Calculated properties

Task: estimate the HISS result for N on O's site with added H near the interface of amorphous SiO2 on amorphous InGaZnO4 (1.3 Å into the amorphous SiO2 from interface 1) (remark: one site in one model; the passivant doesn't stay bonded at the defect; the same calculation in HSE06 missed its lab check).
Answer: E(+1/0) − EV, with EV of amorphous InGaZnO4 0.99 eV